Calculated properties

Compound, Symmetry, Case, Theory, Remark, Phonon frequency at 50% cumulative lattice thermal conductivity [THz], MFP at the 50% point of the phonon thermal conductivity accumulation function [nm]
zinc blende Ge₀.₅Si₀.₅, "F-43m, cubic", "Hf_{Ge}, ordered structure, neutral charge state, off-center Hf, defect concentration 1×10²⁰ cm⁻³, T = 300 K, RTA", r2SCAN + T-matrix and Boltzmann transport, "this method missed its lab check; the real, disordered material conducts heat much less well", 1.7, 92
zinc blende AlP, -, "Ge_{Al}, BTE-RTA, T = 300 K, q = +1, n_def = 1e20 cm⁻³, carrier-phonon scattering not included", r2SCAN + T-matrix and Boltzmann transport, this method missed its lab check on dopants that give free carriers; the defect's scattering is probably a little low, 2.6, 160
cubic BAs, "F-43m, cubic", "Crᵢ, neutral defects, 1 × 10²⁰ cm⁻³, 300 K, RTA", HSE06 (partly with r2SCAN force constants) + T-matrix and Boltzmann transport, "the same calculation in r2SCAN missed its lab check; from a small supercell, whose images affect the defect strongly", 1.8, 1200
diamond cubic Si, Fd-3m, "Nb on Si's site, charge +1, Nb relaxed off the site, no free-carrier scattering, 1e20 defects/cm³, 300 K, relaxation-time approximation", HSE06 (partly with r2SCAN force constants) + T-matrix and Boltzmann transport, "the same calculation in r2SCAN missed its lab check on dopants that give free carriers; from a small supercell, whose images affect the defect strongly", 1.2, 2600
AlN, -, "Ga_{Al}, neutral defects, 1 × 10²⁰ cm⁻³, 300 K, RTA", HSE06 (partly with r2SCAN force constants) + T-matrix and Boltzmann transport, the same calculation in r2SCAN missed its lab check, 3.5, 430
MgO, -, "Fᵢ, BTE-RTA, T = 300 K, q = -1, n_def = 1e20 cm⁻³, carrier-phonon scattering not included", HSE06 (partly with r2SCAN force constants) + T-matrix and Boltzmann transport, the same calculation in r2SCAN missed its lab check on dopants that give free carriers; the defect's scattering is probably a little low; may not be converged in the phonon mesh, 6.7, 25
beta-Ga₂O₃, -, "S_{O}, RTA at 300 K, 1×10²⁰ cm⁻³ neutral defects on three-coordinate oxygen sites bonded to two octahedral gallium atoms", PBEsol (partly with r2SCAN force constants) + T-matrix and Boltzmann transport, the same calculation in r2SCAN missed its lab check, 2.1, 81
3C-SiC, "F-43m, cubic", "Tiᵢ, BTE-RTA, T = 300 K, q = +4, n_def = 1e20 cm⁻³, carrier-phonon scattering not included", r2SCAN + T-matrix and Boltzmann transport, this method missed its lab check on dopants that give free carriers; the defect's scattering is probably a little low; may not be converged in the phonon mesh, 2.1, 2600
diamond (C), -, "Feᵢ, charge state +1, 1 unpaired electron, free-carrier scattering neglected, defect concentration 1 × 10²⁰ cm⁻³, T = 300 K, RTA", r2SCAN + T-matrix and Boltzmann transport, this method missed its lab check on dopants that give free carriers; leaves out scattering by the defect's spin or reorientation, 3.8, 1900
β-Si₃N₄, -, "Mgᵢ, BTE-RTA, T = 300 K, q = +2, n_def = 1e20 cm⁻³, carrier-phonon scattering not included", HSE06 (partly with r2SCAN force constants) + T-matrix and Boltzmann transport, "the same calculation in r2SCAN missed its lab check on dopants that give free carriers; the defect's scattering is probably a little low; this method makes the pure crystal's conductivity far too high; rough, as an atom is too loosely held to be harmonic", 4.5, 260
InAs, -, "F_{As}, RTA at 300 K, 1×10²⁰ cm⁻³ defects in the +2 charge state, F displaced from the lattice site on relaxation, without phonon–carrier scattering", HSE06 (partly with r2SCAN force constants) + T-matrix and Boltzmann transport, the same calculation in r2SCAN missed its lab check on dopants that give free carriers; the defect's scattering is probably a little low, 0.74, 300
ZnInGaO4, R3m, "Na on Zn's site, ordered model, charge -1, no free-carrier scattering, 1e20 defects/cm³, 300 K, relaxation-time approximation", HSE06 (partly with r2SCAN force constants) + T-matrix and Boltzmann transport, "the same calculation in r2SCAN missed its lab check on dopants that give free carriers; the defect's scattering is probably a little low; the change in the bonds probably reaches beyond the atoms calculated; the real, disordered material conducts heat much less well", 1.7, 180
zinc blende BN, -, "Feᵢ, BTE-RTA, T = 300 K, q = +2, n_def = 1e20 cm⁻³, carrier-phonon scattering not included", PBEsol (partly with r2SCAN force constants) + T-matrix and Boltzmann transport, "the same calculation in r2SCAN missed its lab check on dopants that give free carriers; the defect's scattering is probably a little low; from a small supercell, whose images affect the defect strongly; rough, as an atom is too loosely held to be harmonic", 14, 34
monoclinic HfO₂, "P2₁/c, monoclinic", "Na_{Hf}, BTE-RTA, T = 300 K, q = -3, n_def = 1e20 cm⁻³, carrier-phonon scattering not included", r2SCAN + T-matrix and Boltzmann transport, this method missed its lab check on dopants that give free carriers; the defect's scattering is probably a little low; the host's anharmonic force constants fit less well than usual, 2.1, 38
GaAs, -, "O_{As}, q = 0, 1 unpaired e⁻, off-site O, n_def = 1 × 10²⁰ cm⁻³, T = 300 K, BTE-RTA", r2SCAN + T-matrix and Boltzmann transport, this method missed its lab check; leaves out scattering by the defect's spin or reorientation, 1.4, 110
alpha-Al₂O₃, "R-3c, rhombohedral", "F_{O}, charge state -1, off-site F (interstitial–vacancy-like), free-carrier scattering neglected, defect concentration 1×10²⁰ cm⁻³, 300 K, RTA", PBEsol (partly with r2SCAN force constants) + T-matrix and Boltzmann transport, the same calculation in r2SCAN missed its lab check on dopants that give free carriers; the defect's scattering is probably a little low, 5.1, 30